Relaxed structures from a DFT study of these cases:
- an O vacancy with added F near the interface of SiO2 on Si(001) (model 2)
- an O vacancy near the interface of SiO2 on Si(001) (model 2)

They can include metastable forms and reference structures, such as a clean host or a free molecule. Learned potentials proposed many of the starting structures, and made any amorphous part.

A periodic cell (FH6O83Si167, charge +1), relaxed in r2SCAN:
257
Lattice="12.1738 0 0 0 12.1738 0 0.0833 -0.0539 29.9199" pbc="T T T"
H 12.115 8.188 0.06
Si 9.057 6.967 0.221
Si 7.016 10.758 0.545
Si 4.084 5.255 0.668
O 7.839 7.951 0.671
Si 0.925 0.416 0.807
O 8.587 5.593 0.937
H 3.516 1.24 1.122
Si 10.04 3.018 1.084
O 3.831 6.805 1.058
Si 11.154 7.77 1.096
O 2.034 11.434 1.146
Si 4.902 1.77 1.22
Si 12.175 4.109 1.224
Si 10.898 11.655 1.253
Si 7.299 8.858 1.945
O 2.968 9.113 1.89
Si 6.135 0.066 2.215
Si 8.716 4.601 2.232
Si 1.116 2.345 2.291
Si 4.72 3.77 2.369
Si 3.519 7.661 2.413
Si 9.905 1.161 2.476
Si 12.036 6.081 2.467
Si 10.98 9.671 2.466
Si 2.499 10.578 2.457
Si 6.72 4.288 3.534
Si 5.568 8.013 3.503
Si 7.915 0.678 3.635
Si 9.016 9.207 3.621
Si 4.339 11.512 3.614
Si 2.937 3.019 3.675
Si 1.775 6.692 3.706
Si 10.253 5.474 3.821
Si 0.618 10.242 3.829
Si 11.629 1.828 3.869
Si 6.11 6.143 4.894
Si 3.659 1.18 4.971
Si 7.291 2.495 4.989
Si 2.373 4.854 5.047
Si 9.619 7.368 5.043
Si 4.92 9.729 5.012
Si 8.475 11.013 5.017
Si 0.029 12.126 5.127
Si 10.955 3.672 5.154
Si 1.201 8.449 5.167
Si 5.467 1.849 6.345
Si 4.269 5.5 6.303
Si 1.875 0.586 6.413
Si 9.093 3.057 6.423
Si 7.835 6.726 6.402
Si 11.479 7.911 6.431
Si 3.081 9.117 6.397
Si 6.683 10.379 6.399
Si 10.315 11.564 6.403
Si 0.598 4.293 6.482
Si 6.072 0.031 7.733
Si 4.861 3.68 7.71
Si 3.655 7.295 7.736
Si 9.718 1.22 7.761
Si 1.232 2.422 7.766
Si 8.48 4.898 7.762
Si 12.122 6.114 7.813
Si 7.258 8.555 7.765
Si 10.917 9.754 7.78
Si 2.463 10.943 7.769
Si 7.895 0.609 9.103
Si 11.566 1.807 9.113
Si 3.047 3.064 9.111
Si 6.663 4.276 9.118
Si 1.811 6.744 9.115
Si 5.435 7.947 9.12
Si 9.086 9.151 9.122
Si 0.602 10.362 9.11
Si 4.268 11.599 9.118
Si 10.298 5.492 9.15
Si 2.423 4.905 10.447
Si 12.179 -0.009 10.505
Si 3.644 1.232 10.491
Si 7.256 2.413 10.457
Si 10.926 3.63 10.456
Si 6.066 6.132 10.46
Si 9.705 7.35 10.486
Si 1.205 8.566 10.503
Si 4.845 9.783 10.486
Si 8.505 10.98 10.488
Si 9.092 2.981 11.788
Si 0.585 4.286 11.78
Si 4.248 5.517 11.812
Si 7.872 6.773 11.827
Si 6.667 10.408 11.832
Si 1.838 0.599 11.877
Si 5.453 1.827 11.871
Si 11.523 7.982 11.851
Si 3.019 9.22 11.869
Si 10.35 11.537 11.863
Si 8.441 4.848 13.034
Si 1.231 2.483 13.136
Si 12.104 6.108 13.118
Si 3.667 7.368 13.142
Si 9.697 1.17 13.196
Si 4.869 3.7 13.182
Si 7.329 8.643 13.203
Si 6.004 -0.013 13.261
Si 10.964 9.764 13.329
Si 2.41 10.979 13.355
Si 11.578 1.854 14.442
Si 10.204 5.463 14.387
Si 1.77 6.794 14.391
Si 3.047 3.086 14.516
Si 6.722 4.294 14.518
Si 5.501 8.01 14.502
Si 7.859 0.532 14.57
Si 9.11 9.204 14.694
Si 0.586 10.389 14.782
Si 4.239 11.545 14.763
Si 10.883 3.661 15.743
Si 2.533 5.036 15.724
Si 7.396 2.449 15.816
Si 6.357 6.248 15.779
Si 9.383 7.139 15.814
Si 12.107 0.199 16.006
Si 3.662 1.345 15.98
Si 1.138 8.397 16.019
Si 4.843 9.615 16.122
Si 8.46 11.012 16.145
O 7.866 6.687 16.419
Si 0.387 4.958 16.696
Si 4.239 6.122 16.997
Si 11.518 7.112 17.017
Si 10.078 0.272 17.243
Si 5.588 2.021 17.198
Si 9.315 2.594 17.19
Si 1.761 0.981 17.331
Si 3.207 8.276 17.322
Si 6.723 10.023 17.554
O 5.404 3.419 18.014
O 5.99 0.922 18.319
F 0.516 4.13 18.319
H 2.121 12.091 18.299
O 9.042 3.329 18.647
Si 4.373 4.497 18.625
O 11.377 7.366 18.634
O 10.637 9.903 18.746
Si 1.62 2.863 18.807
O 2.97 3.699 18.876
O 3.024 8.518 18.939
Si 5.962 11.654 19.045
O 8.917 8.004 19.342
Si 7.343 8.458 19.334
Si 10.646 11.45 19.262
Si 10.471 8.446 19.432
O 6.372 7.14 19.466
O 4.46 11.411 19.621
O 12.127 11.819 19.84
O 4.936 4.98 20.053
O 1.02 2.718 20.269
Si 9.065 3.074 20.252
O 6.956 11.696 20.32
O 9.59 11.625 20.484
O 8.239 1.744 20.603
O 10.609 2.807 20.65
Si 5.505 6.38 20.631
Si 3.017 8.308 20.554
H 7.114 9.224 20.578
O 2.324 0.031 20.93
O 11.099 8.559 20.905
Si 8.242 0.184 21.023
O 4.218 7.302 21.008
O 1.552 7.806 21.023
Si 3.661 11.276 21.024
O 8.427 4.316 21.072
Si 0.742 12.038 21.25
O 3.269 9.733 21.252
Si 12.021 2.617 21.389
Si 0.093 7.797 21.737
O 11.78 6.253 21.791
O 6.471 5.943 21.858
O 0.077 1.142 22.002
O 0.607 10.773 22.208
O 4.606 11.72 22.243
Si 7.427 4.7 22.311
H 8.161 0.025 22.473
O 12.176 3.728 22.516
O 6.588 3.367 22.71
Si 12.003 5.245 23.028
O 0.088 8.504 23.205
Si 12.205 10.094 23.549
O 8.26 5.151 23.624
O 1.179 5.741 23.734
Si 4.614 0 23.794
O 4.974 1.567 23.791
O 10.709 10.674 23.778
Si 6.147 2.622 24.088
O 10.808 5.38 24.084
O 3.141 11.886 24.401
O 9.631 3.157 24.742
Si 9.448 4.77 24.665
O 5.717 11.393 24.658
O 7.395 1.837 24.777
O 0.977 10.436 24.822
O 8.213 10.638 24.785
O 5.605 6.358 24.937
O 3.266 5.156 25.01
O 6.335 8.873 24.967
Si 9.744 11.066 25.022
O 5.563 3.745 25.08
O 9.715 0.513 25.206
Si 1.688 5.372 25.21
Si 8.886 1.892 25.426
Si 6.739 10.383 25.373
Si 4.779 5.081 25.492
Si 2.381 10.943 25.469
O 0.987 3.959 25.628
Si 6.048 7.59 25.887
O 3.313 9.683 25.872
O 9.199 5.417 26.123
O 1.327 6.603 26.203
O 10.32 10.156 26.223
O 2.907 2.424 26.602
O 7.373 7.215 26.73
O 0.44 1.538 26.817
Si 1.371 2.888 26.791
O 4.857 7.897 26.936
O 2.123 11.725 26.854
O 8.777 2.205 27.004
O 6.685 10.53 27.002
O 4.761 5.16 27.106
H 3.62 2.651 27.21
Si 8.274 6.009 27.309
Si 3.73 8.988 27.285
O 12.021 8.483 27.49
Si 1.101 7.42 27.59
Si 11.127 9.853 27.578
Si 0.895 0.211 27.665
O 7.316 4.796 27.815
O 2.426 8.294 27.939
O 12 11.191 27.864
O 5.416 2.918 28.089
O 1.114 3.674 28.164
Si 5.771 4.507 28.17
O 5.489 0.292 28.264
O 4.411 10.053 28.311
Si 5.825 10.867 28.364
O 9.28 0.142 28.488
Si 8.871 1.71 28.525
O 9.152 6.605 28.536
O 0.909 6.271 28.733
O 9.996 9.773 28.763
Si 5.853 1.67 29.041
O 1.278 0.73 29.155
O 7.449 1.811 29.282
Si 1.293 4.781 29.304
O 9.864 2.646 29.393
O 5.47 5.137 29.617
Si 9.385 11.086 29.579
O 2.866 4.714 29.751

A periodic cell (FH6O83Si167, charge +1), relaxed in r2SCAN:
257
Lattice="12.1738 0 0 0 12.1738 0 0.0833 -0.0539 29.9199" pbc="T T T"
H 12.127 8.198 0.057
Si 9.066 6.963 0.196
Si 7.024 10.76 0.536
Si 4.095 5.258 0.662
O 7.851 7.95 0.651
Si 0.927 0.421 0.81
O 8.598 5.593 0.923
H 3.515 1.241 1.124
Si 10.05 3.022 1.083
O 3.845 6.808 1.053
Si 11.16 7.77 1.083
O 2.036 11.436 1.138
Si 4.901 1.77 1.217
Si 0.013 4.108 1.216
Si 10.902 11.659 1.255
Si 7.311 8.855 1.928
O 2.974 9.114 1.884
Si 6.14 0.066 2.208
Si 8.724 4.606 2.223
Si 1.124 2.347 2.293
Si 4.727 3.771 2.365
Si 3.528 7.662 2.408
Si 2.503 10.579 2.449
Si 9.912 1.165 2.476
Si 12.044 6.082 2.457
Si 10.985 9.669 2.458
Si 6.728 4.29 3.526
Si 5.579 8.015 3.495
Si 7.92 0.679 3.629
Si 9.023 9.204 3.612
Si 4.344 11.512 3.608
Si 2.946 3.02 3.674
Si 1.783 6.691 3.7
Si 10.263 5.474 3.814
Si 0.624 10.24 3.823
Si 11.637 1.827 3.87
Si 6.119 6.144 4.886
Si 3.667 1.179 4.97
Si 7.298 2.496 4.983
Si 2.38 4.854 5.045
Si 9.629 7.367 5.036
Si 4.927 9.729 5.006
Si 8.482 11.011 5.009
Si 0.037 12.123 5.127
Si 10.961 3.671 5.15
Si 1.209 8.447 5.162
Si 5.476 1.85 6.342
Si 4.279 5.501 6.296
Si 1.884 0.582 6.414
Si 9.101 3.052 6.419
Si 7.846 6.723 6.395
Si 11.487 7.908 6.426
Si 3.09 9.115 6.394
Si 6.693 10.379 6.392
Si 10.321 11.562 6.401
Si 0.604 4.288 6.479
Si 6.086 0.03 7.728
Si 4.869 3.683 7.703
Si 3.667 7.294 7.733
Si 9.722 1.215 7.763
Si 1.235 2.416 7.767
Si 8.489 4.893 7.754
Si 12.13 6.109 7.808
Si 7.27 8.553 7.756
Si 10.923 9.75 7.776
Si 2.474 10.939 7.77
Si 7.902 0.602 9.112
Si 11.569 1.801 9.119
Si 3.054 3.067 9.103
Si 6.676 4.269 9.111
Si 10.306 5.484 9.145
Si 1.82 6.74 9.108
Si 5.454 7.941 9.115
Si 9.093 9.146 9.121
Si 0.606 10.361 9.107
Si 4.287 11.594 9.113
Si 2.425 4.903 10.447
Si 12.177 -0.018 10.515
Si 3.659 1.233 10.472
Si 7.259 2.41 10.46
Si 10.927 3.627 10.461
Si 6.087 6.123 10.452
Si 9.709 7.34 10.479
Si 1.213 8.562 10.491
Si 4.879 9.779 10.483
Si 8.517 10.968 10.499
Si 9.093 2.972 11.796
Si 0.585 4.289 11.787
Si 4.269 5.503 11.794
Si 7.89 6.749 11.834
Si 11.527 7.974 11.836
Si 3.038 9.221 11.835
Si 1.85 0.618 11.851
Si 5.453 1.818 11.872
Si 6.696 10.386 11.862
Si 10.349 11.526 11.892
Si 1.235 2.484 13.134
Si 8.443 4.828 13.057
Si 12.079 6.113 13.122
Si 3.702 7.372 13.095
Si 9.691 1.17 13.218
Si 4.856 3.687 13.184
Si 7.364 8.602 13.233
Si 6.025 -0.016 13.267
Si 10.97 9.727 13.34
Si 2.454 10.999 13.299
Si 1.808 6.776 14.319
Si 11.586 1.847 14.44
Si 10.213 5.413 14.421
Si 3.028 3.108 14.53
Si 6.708 4.25 14.523
Si 5.508 7.975 14.498
Si 7.859 0.533 14.609
Si 0.621 10.455 14.712
Si 4.25 11.552 14.747
Si 9.146 9.142 14.759
Si 2.439 5.067 15.73
Si 10.928 3.634 15.78
Si 6.268 6.178 15.787
Si 1.467 8.536 15.824
Si 7.375 2.443 15.887
Si 9.291 7.013 15.88
Si 12.145 0.205 15.999
Si 3.631 1.335 15.962
Si 4.894 9.616 16.091
Si 8.488 10.986 16.156
O 7.771 6.604 16.45
F 12.136 8.02 16.704
Si 0.428 4.728 16.999
Si 4.184 6.062 17.031
Si 10.11 0.247 17.23
Si 5.521 2.003 17.218
Si 9.347 2.579 17.203
Si 1.732 1.078 17.325
Si 3.317 8.278 17.334
Si 11.175 6.669 17.368
Si 6.74 10 17.544
O 5.23 3.355 18.073
H 2.084 0.056 18.34
O 5.957 0.886 18.308
Si 1.337 3.169 18.499
O 9.196 3.346 18.67
Si 4.214 4.445 18.696
O 10.506 9.857 18.78
O 11.059 7.23 18.872
O 2.999 8.561 18.919
O 2.785 3.735 18.995
Si 5.96 11.617 19.022
Si 10.63 11.425 19.258
Si 7.143 8.465 19.41
O 6.263 7.08 19.468
O 8.723 8.117 19.644
Si 10.29 8.478 19.596
O 4.471 11.333 19.6
O 0.425 2.951 19.808
O 12.127 11.702 19.835
O 4.83 4.936 20.102
Si 8.935 3.101 20.259
O 6.965 11.631 20.291
O 8.051 1.769 20.427
Si 2.958 8.336 20.538
O 9.588 11.737 20.466
H 6.681 9.226 20.588
Si 5.39 6.346 20.65
O 2.349 0.04 20.845
Si 8.197 0.247 20.96
O 10.319 2.815 21.029
O 8.205 4.367 20.954
O 4.108 7.285 20.999
O 1.466 7.882 20.959
O 11.034 8.69 20.999
Si 3.661 11.269 20.998
Si 11.906 2.738 21.246
Si 0.772 12.093 21.189
O 3.236 9.739 21.263
O 0.191 1.296 21.795
O 11.716 6.37 21.823
Si 12.229 7.897 21.765
O 6.339 5.957 21.907
O 4.593 11.728 22.223
O 0.144 3.849 22.318
Si 7.337 4.724 22.293
O 0.64 10.944 22.287
H 8.133 0.17 22.419
O 6.561 3.368 22.736
Si 12.018 5.285 22.975
O 0.145 8.614 23.219
O 8.261 5.172 23.547
Si 12.222 10.197 23.578
O 1.16 5.803 23.728
Si 4.6 0.001 23.775
O 4.941 1.571 23.784
O 10.706 10.73 23.787
O 10.816 5.291 24.031
Si 6.108 2.621 24.105
O 3.136 11.887 24.398
Si 9.423 4.765 24.611
O 5.711 11.395 24.631
O 9.559 3.154 24.727
O 7.338 1.825 24.812
O 8.205 10.632 24.767
O 0.953 10.505 24.887
O 3.251 5.201 25
O 5.615 6.351 24.954
O 6.316 8.878 24.954
Si 9.725 11.082 25.028
O 5.521 3.745 25.093
O 9.673 0.523 25.236
Si 1.671 5.405 25.196
Si 8.836 1.898 25.44
Si 6.728 10.387 25.353
Si 4.755 5.092 25.5
Si 2.385 10.975 25.496
O 0.978 3.984 25.603
Si 6.044 7.6 25.886
O 3.303 9.701 25.887
O 9.176 5.446 26.059
O 1.312 6.622 26.207
O 10.305 10.164 26.223
O 2.917 2.472 26.553
O 7.376 7.249 26.73
O 0.453 1.559 26.807
Si 1.377 2.915 26.763
O 4.849 7.904 26.931
O 2.16 11.767 26.884
O 8.753 2.227 27.017
O 6.677 10.539 26.983
O 4.732 5.163 27.116
H 3.62 2.637 27.191
Si 8.273 6.023 27.273
Si 3.728 8.997 27.292
O 12.023 8.501 27.493
Si 1.098 7.434 27.595
Si 11.132 9.872 27.57
Si 0.902 0.236 27.664
O 7.305 4.814 27.773
O 12.009 11.211 27.84
O 2.427 8.302 27.949
O 5.428 2.922 28.083
O 1.131 3.695 28.142
Si 5.768 4.514 28.157
O 5.498 0.299 28.26
O 4.418 10.057 28.317
Si 5.831 10.873 28.355
O 9.283 0.155 28.489
Si 8.868 1.722 28.532
O 9.159 6.593 28.511
O 0.911 6.282 28.737
O 10.009 9.79 28.763
Si 5.858 1.677 29.041
O 1.265 0.754 29.161
O 7.452 1.816 29.302
Si 1.303 4.789 29.295
O 9.868 2.655 29.394
O 5.484 5.136 29.613
Si 9.391 11.099 29.578
O 2.874 4.721 29.748

A periodic cell (FH6O83Si167, charge -1), relaxed in r2SCAN:
257
Lattice="12.1738 0 0 0 12.1738 0 0.0833 -0.0539 29.9199" pbc="T T T"
H 12.124 8.198 0.051
Si 9.074 6.96 0.188
Si 7.031 10.76 0.531
O 7.856 7.942 0.645
Si 4.11 5.254 0.658
Si 0.938 0.42 0.806
O 8.61 5.582 0.901
O 3.845 6.802 1.046
H 3.53 1.245 1.093
Si 10.063 3.022 1.083
Si 11.164 7.769 1.083
O 2.043 11.431 1.133
Si 4.914 1.772 1.209
Si 0.026 4.11 1.222
Si 10.909 11.657 1.247
Si 7.315 8.849 1.925
O 2.979 9.108 1.874
Si 6.143 0.063 2.205
Si 8.731 4.607 2.217
Si 1.132 2.343 2.293
Si 4.734 3.768 2.364
Si 3.532 7.657 2.406
Si 2.508 10.573 2.448
Si 9.915 1.162 2.47
Si 12.05 6.083 2.461
Si 10.987 9.668 2.456
Si 6.736 4.287 3.526
Si 5.581 8.008 3.494
Si 7.923 0.675 3.629
Si 9.024 9.202 3.612
Si 4.346 11.507 3.608
Si 2.953 3.015 3.676
Si 1.79 6.689 3.701
Si 10.263 5.474 3.813
Si 0.629 10.235 3.82
Si 11.639 1.824 3.866
Si 6.12 6.136 4.893
Si 3.67 1.173 4.973
Si 7.301 2.491 4.985
Si 2.382 4.848 5.046
Si 9.627 7.364 5.039
Si 4.93 9.722 5.008
Si 8.481 11.007 5.013
Si 10.96 3.668 5.15
Si 0.037 12.119 5.122
Si 1.21 8.443 5.163
Si 5.478 1.841 6.348
Si 4.279 5.488 6.307
Si 1.88 0.576 6.413
Si 9.103 3.048 6.424
Si 7.845 6.718 6.402
Si 11.488 7.902 6.429
Si 3.091 9.105 6.396
Si 6.693 10.372 6.4
Si 10.324 11.556 6.401
Si 0.605 4.282 6.481
Si 6.085 0.022 7.739
Si 4.864 3.666 7.719
Si 3.664 7.283 7.741
Si 9.73 1.209 7.765
Si 1.234 2.41 7.771
Si 8.488 4.887 7.764
Si 12.128 6.101 7.812
Si 7.267 8.545 7.768
Si 10.921 9.743 7.778
Si 2.464 10.931 7.767
Si 7.912 0.595 9.113
Si 11.574 1.796 9.13
Si 3.045 3.047 9.123
Si 6.672 4.263 9.121
Si 1.816 6.729 9.118
Si 5.447 7.931 9.127
Si 9.097 9.134 9.128
Si 0.602 10.346 9.113
Si 4.27 11.585 9.111
Si 10.308 5.475 9.155
Si 3.641 1.204 10.497
Si 7.28 2.405 10.461
Si 10.935 3.621 10.478
Si 2.415 4.89 10.461
Si 6.082 6.114 10.471
Si 9.714 7.329 10.492
Si 1.197 8.546 10.505
Si 4.848 9.774 10.482
Si 8.518 10.96 10.5
Si 12.176 12.142 10.52
Si 9.1 2.988 11.819
Si 0.582 4.291 11.82
Si 4.251 5.501 11.809
Si 7.892 6.741 11.842
Si 6.673 10.377 11.831
Si 1.834 0.566 11.898
Si 5.467 1.8 11.85
Si 11.527 7.947 11.867
Si 3.017 9.202 11.855
Si 10.357 11.505 11.896
Si 1.236 2.463 13.142
Si 8.506 4.859 13.101
Si 3.647 7.355 13.13
Si 9.703 1.159 13.206
Si 4.886 3.666 13.153
Si 12.069 6.097 13.188
Si 7.348 8.614 13.2
Si 6.021 12.142 13.247
Si 10.94 9.705 13.354
Si 2.402 10.926 13.378
Si 1.78 6.769 14.407
Si 11.58 1.848 14.454
Si 3.078 3.058 14.495
Si 6.722 4.27 14.493
Si 10.187 5.558 14.539
Si 5.496 7.968 14.458
Si 7.861 0.522 14.583
Si 9.116 9.069 14.72
Si 4.263 11.515 14.742
Si 0.566 10.309 14.818
Si 2.496 4.987 15.689
Si 7.394 2.452 15.828
Si 10.907 3.673 15.761
Si 6.255 6.188 15.764
Si 12.15 0.166 15.981
Si 3.668 1.301 15.956
Si 9.319 7.128 16.141
Si 1.25 8.341 16.096
Si 4.923 9.592 16.078
Si 8.512 10.964 16.094
O 7.692 6.649 16.455
Si 0.515 4.582 16.933
Si 4.192 6.059 16.999
Si 10.105 0.249 17.19
Si 5.576 2.002 17.189
Si 9.352 2.574 17.169
Si 1.77 0.982 17.311
Si 3.332 8.301 17.304
Si 6.787 9.982 17.507
Si 0.229 6.803 17.676
O 5.316 3.351 18.061
O 6.074 0.887 18.261
H 2.141 12.07 18.253
Si 1.433 3.087 18.456
O 9.14 3.281 18.66
Si 4.267 4.435 18.654
F 1.532 6.606 18.662
O 10.576 9.886 18.712
O 11.314 7.294 18.773
O 3.185 8.694 18.909
O 2.881 3.647 18.968
Si 6.023 11.617 18.977
Si 10.662 11.44 19.212
Si 7.291 8.426 19.329
O 6.343 7.086 19.449
Si 10.422 8.45 19.441
O 8.868 8.016 19.483
O 4.523 11.431 19.577
O 0.521 2.939 19.791
O 12.157 11.742 19.804
O 4.871 4.952 20.065
Si 8.959 3.08 20.255
O 7.011 11.619 20.266
O 8.097 1.753 20.541
Si 3.055 8.404 20.501
H 6.944 9.193 20.546
O 9.641 11.725 20.452
Si 5.437 6.364 20.602
O 2.38 0.056 20.832
O 11.073 8.695 20.909
Si 8.243 0.2 20.964
O 10.38 2.848 20.975
O 8.235 4.349 20.961
O 4.166 7.309 20.974
O 1.552 8.024 20.974
Si 3.723 11.325 20.97
Si 11.964 2.755 21.203
Si 0.799 12.118 21.155
O 3.377 9.785 21.275
Si 0.105 7.949 21.691
O 0.224 1.314 21.789
O 11.825 6.399 21.765
O 6.365 5.965 21.884
O 4.632 11.832 22.205
O 0.181 3.868 22.293
Si 7.346 4.727 22.269
O 0.659 10.967 22.259
H 8.172 0.049 22.419
O 6.548 3.386 22.732
Si 12.056 5.313 22.922
O 0.124 8.634 23.175
O 8.255 5.163 23.549
Si 12.232 10.212 23.534
O 1.176 5.806 23.736
Si 4.618 0.037 23.766
O 10.724 10.761 23.771
O 4.945 1.608 23.855
O 10.822 5.329 23.955
Si 6.131 2.652 24.113
O 3.156 11.892 24.383
Si 9.453 4.787 24.576
O 5.729 11.416 24.619
O 9.613 3.178 24.727
O 7.376 1.862 24.803
O 8.226 10.656 24.773
O 5.6 6.388 24.944
O 6.336 8.901 24.945
O 0.968 10.504 24.853
O 3.261 5.18 25.017
Si 9.75 11.103 25.014
O 5.569 3.781 25.115
O 9.701 0.543 25.235
Si 1.68 5.399 25.195
Si 6.744 10.412 25.342
Si 8.874 1.925 25.429
Si 4.772 5.115 25.501
Si 2.393 10.977 25.466
O 0.987 3.979 25.609
Si 6.059 7.625 25.875
O 3.312 9.705 25.87
O 9.213 5.469 26.035
O 1.329 6.615 26.213
O 10.333 10.178 26.206
O 2.916 2.456 26.6
O 7.396 7.255 26.704
O 0.457 1.56 26.811
Si 1.378 2.918 26.776
O 4.88 7.937 26.937
O 2.162 11.765 26.858
O 8.786 2.246 27.01
O 6.685 10.556 26.975
O 4.754 5.195 27.119
H 3.63 2.698 27.201
Si 8.3 6.034 27.248
Si 3.742 9.018 27.281
O 12.038 8.504 27.487
Si 1.117 7.438 27.594
Si 11.145 9.876 27.558
Si 0.919 0.234 27.658
O 7.327 4.829 27.755
O 12.024 11.211 27.842
O 2.444 8.313 27.939
O 5.445 2.943 28.076
O 1.115 3.707 28.146
Si 5.792 4.534 28.152
O 5.52 0.319 28.25
O 4.42 10.089 28.303
Si 5.843 10.89 28.348
O 9.289 0.162 28.48
Si 8.889 1.733 28.523
O 9.172 6.604 28.496
O 0.936 6.293 28.744
O 10.014 9.795 28.743
Si 5.875 1.696 29.035
O 1.288 0.746 29.154
O 7.47 1.84 29.286
Si 1.316 4.795 29.303
O 9.893 2.657 29.389
O 5.506 5.146 29.611
Si 9.399 11.102 29.568
O 2.896 4.714 29.727
